Simulation summary

Within PET-OMat-S+D3(BJ) (machine-learned potential), Sc4In3N7 (I4mm) is found to have a lowest optical phonon frequency at Γ (imaginary shown as negative) of 77.22 cm⁻¹.
As₃GaIn₃Sb (Amm2) was studied in SOGGA11, where its lowest optical phonon frequency at Γ (imaginary shown as negative) equals 14.17 cm⁻¹.
NbO₁₂P₆ (R3̄) was studied in SevenNet-l3i5 (machine-learned potential), where its lowest optical phonon frequency at Γ (imaginary shown as negative) equals 15.33 cm⁻¹.
Fe₄In₅Ir (P4/mmm) was studied in SevenNet-l3i5 (machine-learned potential) (remark: doubtful: it relaxed to a cell whose proportions differ from the given one's by over 8%), where its lowest optical phonon frequency at Γ (imaginary shown as negative) equals 43.63 cm⁻¹.
CaSc2SiO6 (Cc) was studied in rigid-ion Morse (force field), where its lowest optical phonon frequency at Γ (imaginary shown as negative) equals 102.4 cm⁻¹.
AgBr₅ClCs₂Ge (I4mm) was studied in HSE06, where its lowest optical phonon frequency at Γ (imaginary shown as negative) equals 31.47 cm⁻¹.
ClLiO₂ (Cmcm) was studied in vdW-DF2, where its lowest optical phonon frequency at Γ (imaginary shown as negative) equals 55.22 cm⁻¹.
C15 Co₂Zr (Fd3̄m) was studied in r²SCAN, where its lowest optical phonon frequency at Γ (imaginary shown as negative) equals 114.2 cm⁻¹.